Simulation summary

1. phosphorus-doped 3C-SiC (F-43m) with [P_C] = 4.5×10²⁰ cm⁻³ (0.926% of that sublattice), periodic array of neutral dopants, at the undoped r2SCAN lattice, no spin-orbit coupling: TASK on r2SCAN geometries (remark: not checked against measurements) Fermi level above the conduction band edge (undoped host with as many electrons in jellium) 0.325 eV